DFT results

intermetallic V₅Cr₄Zn in P4/mmm | EV93 | density of states within about 0.2 eV of the Fermi energy 0.896 states/eV per atom
zirconium bismuth arsenide (Zr₆Bi₂As) in P31m, Zr-site Y (Y_Zr) (11-fold site), site fraction 1/18 | r²SCAN | lattice constant a 7.742 Å | unit-cell edge length c 3.950 Å | mean dopant-site bond length (CN = 11) 3.261 Å | lattice volume change on a per-atom basis 1.097 %
intermetallic Pd₃PtNi₆ in Pm | HSE (remark: doubtful: the cells may be in different spin or electronic states, so their differences needn't come from the stated change) | density of states within about 0.4 eV of the Fermi energy 0.299 states/eV per atom | spin polarization around the Fermi energy -22.17 % | largest atomic spin magnetic moment 1.325 μB
Pb3Sn2SeTe4 in Imm2, (100) surface, 8.9 Å film | r2SCAN+rVV10 | CBM depth below vacuum 3.8 eV
CrZrCN in R3m, (112̄0) surface plane, d_slab = 7.9 Å | HSE12s (remark: not the ground state; doubtful: this k-mesh is coarse for a metal) | WF 3.1 eV
InGaAl2S6 in R3, Cd substituting for Al (site 1 of 2), 1 in 6 | optB88-vdW (remark: doubtful: the moment doesn't fit the electron count, so bands are partly filled on this k-mesh) | total spin magnetic moment of the cell 0.677 μB | largest atomic spin magnetic moment 0.045 μB
barium calcium aluminum arsenide (Ba₂CaAl₂As₄) in P1̄, Al-site Ge (Ge_Al), site fraction 1/8 | HSE | calculated max. energy gap near EF 0.520 eV | calculated energy of the lowest unoccupied state relative to the highest occupied state 0.000 eV
intermetallic NbMoAg₂Al₄ in Pmm2, neutral Al monovacancy (V_Al) (site 1 of 4), 32-atom supercell, referenced to the pure elements | HSE (remark: doubtful: it includes the strain energy of another functional's geometry) | defect formation enthalpy ΔHf 3.0 eV
AlGeTe₃ in P3̄1m, nanosheet, thickness 1 layer | r²SCAN | electron effective mass 0.25 m₀
Ti3CuZn2 in P4/mmm, (110) surface, 7.8 Å film | HSE03 (remark: doubtful: it includes the strain energy of another functional's geometry) | surface energy 1.8 J m⁻²
LaOAt, O-site Se (Se_O) in a sheet, site fraction 1/8 | HSE | lattice constant a 4.269 Å | distance between the outermost atomic planes 6.546 Å | mean dopant-site bond length (CN = 4) 2.716 Å | per-atom area change ΔA/A0 4.745 %
WRh3 in P63/mmc, Ni substituting for Rh, 1 in 18 | GGA-PBEsol | density of states within about 0.4 eV of the Fermi energy 0.707 states/eV per atom
magnesium nickel silicide (MgNiSi₃) in C2/m, Ni-site Fe (Fe_Ni), site fraction 1/10 | rMS-RPBEl (remark: doubtful: it includes the strain energy of another functional's geometry) | substitutional energy 0.4 eV
intermetallic Au₂Cu₃InSn₆ in R3̄, neutral In on the Au site (In_Au), 24-atom supercell, referenced to the pure elements | GGA-PBEsol | defect formation enthalpy ΔHf 0.7 eV
intermetallic ZrIn₂Al in I4/mmm, (100) surface plane, d_slab = 10.3 Å | WC (remark: doubtful: it includes the strain energy of another functional's geometry) | surface energy 1.5 J m⁻²
intermetallic Zr₄Mn in I4/m, (100) surface plane, d_slab = 11.7 Å | HSE (remark: doubtful: it includes the strain energy of another functional's geometry) | surface energy 2.2 J m⁻²